With r2SCAN+rVV10, we obtain for Pb1 Sb2 Te4 (0001) in R-3m an ionisation potential from a semi-local functional of 4.80 eV and an EA (semi-local DFT) of 4.33 eV. With r²SCAN, we obtain for Ca1 N2 Zn2 (0001) in P-3m1 an ionisation potential from a semi-local functional of 3.94 eV and an EA (semi-local DFT) of 2.81 eV.